Calculated properties

Al2GeTe (No. 122); LDA (remark: doubtful); electron effective mass m*: 0.32 m0
InB3N4 (No. 215); r²SCAN; electron effective mass m*: 0.82 m0
KBiSSe (No. 160); SCAN+rVV10; electron effective mass m*: 0.21 m0
FrLuTe2 (No. 194); PBEsol; electron effective mass m*: 0.40 m0